DFT results

hybrid DFT (HSE06) gives C24H21F2NO3 (P1) a calculated band gap of 4.50 eV.
hybrid DFT (HSE06) predicts that Ag6SrO4 (Pnna) has a calculated least direct gap of 2.01 eV and a calculated band gap with spin-orbit coupling of 1.95 eV.
DFT (r2SCAN) predicts that Mn2HoSi2 (I4/mmm) has a largest spin moment within a sphere without 4f moments of 2.35 μB.
r2SCAN+rVV10 gives NaHgAs (Fddd) an electron density of states mass of 0.36 m_e, an effective density of conduction states at 300 K of 5.3e+18 per cm³, a distance to the next conduction band of 0.18 eV, a hole mass of 0.70 m_e, a hole density of states mass of 1.1 m_e and an effective density of valence states at 300 K of 2.9e+19 per cm³.